Simulation summary

r2SCAN+rVV10 predicts that Ti(OiPr)4 adsorbed on hydroxylated monoclinic HfO2(-111), with 2.3 terminal OH and 2.3 bridging OH per nm² (molecular adsorption, coverage 0.57 nm⁻²) has a sum of the net atomic Bader charges over the adsorbate of 0.00 e and an adsorption-induced vacuum level shift of -0.66 eV. transition-state theory on r2SCAN+rVV10 gives MoOCl4 adsorbed on a full inhibitor layer of butanal (bound by butanal → C4H7O* + ½ H2; 5.6 per nm²) on clean TiN(100) surface (supercell area of 1.78 nm²) (remark: not checked against measurements; each molecule is taken to wait as the bound ion; the adsorbed precursor is ionized, so this holds only at about one per cell; with estimated vibrations) an Arrhenius activation energy for molecular desorption (400 °C) of 1.56 eV, a log₁₀ of the Arrhenius prefactor for desorption of the intact molecule, in s⁻¹, at 400 °C of 16.6, a common logarithm of k_des in s⁻¹ for the molecularly adsorbed species leaving intact at 250 °C of 1.5, a common logarithm of k_des in s⁻¹ for the molecularly adsorbed species leaving intact at 400 °C of 4.9 and a common logarithm of k_des in s⁻¹ for the molecularly adsorbed species leaving intact at 550 °C of 7.0. rev-vdW-DF2 predicts that adsorbed N2 on Ru(0001) with preadsorbed CO at 7.9 per nm² (A = 1.02 nm²) (remark: this method missed its lab check on clean surfaces) has a surface binding energy of the adsorbate, E_b (negative if bound) of -0.66 eV and a change in E_ads with respect to the pristine surface (positive = less strongly bound) of 0.08 eV. LAK ΔSCF on r2SCAN geometries predicts that an O atom (bonded to 2 Ta at 2.16 to 2.23 Å and 2 Hf at 2.22 to 2.31 Å; 1.8 Å from the defect's centre; 1.9 Å into the amorphous HfO2 from the electrode's outer plane) at an O vacancy (2.0 Å into the amorphous HfO2 from the electrode's outer plane) in a stack of amorphous HfO2 sandwiched between TaN(001) electrodes with 4.8 additional O atoms/nm² (remark: atoms' shifts narrowly missed their lab check; one small model of the interface; the stack has a lower, rebuilt form; includes a wider rearrangement of the stack; atoms move off their sites; a lower structure may be missing) has an O 1s chemical shift relative to the same atom in the absence of the defect of 0.08 eV.